Formula, Space group, Case, Method, Formation energy [eV/atom], lab value
C2N2SBr2, P21/m, -, r2SCAN+D4, 0.3, -
trigonal Li2NiS2, "P-3m1, #164", -, r2SCAN+rVV10, -1.0, -
tetragonal LuNi2Si2, "P4/nmm, #129", NSP calculation, r²SCAN, -0.8, -
Li2Fe5S8, P2, -, r2SCAN+rVV10, -0.7, -
tetragonal Ti3VGa4, "P4/mmm, #123", -, PBE, -0.4, -
orthorhombic NaTiVO5, "Pmn21, #31", -, r2SCAN+rVV10, -2.8, -
orthorhombic KNbWO6, "Ima2, #46", -, r2SCAN+rVV10, -2.6, -
hexagonal CaAuSb, "P63mc, #186", -, PBE, -0.8, -
hexagonal Ni4BP, "P-6, #174", -, r²SCAN, -0.4, -
cubic CsW2O6, "Fd-3m, #227", -, PBEsol, -2.2, -
tetragonal Ti6Al2CO, "P4/mbm, #127", -, r²SCAN, -1.0, -
orthorhombic CsInI3, "Pnma, #62", -, r2SCAN+rVV10, -1.1, -
orthorhombic YScGe, "Pnma, #62", NSP calculation, r²SCAN, -0.8, -
monoclinic Tl4SnSe3S, "Cc, #9", -, r2SCAN+rVV10, -0.5, -
tetragonal tungsten trioxide, "I4/mcm, #140", -, r²SCAN, -2.2, "WO3 (P21/c): formation enthalpy = -201.45 kcal/mol (298 K, yellow form)"
monoclinic Cs3Zn2W2Cl13, "Cm, #8", -, r2SCAN+U+rVV10, -1.6, -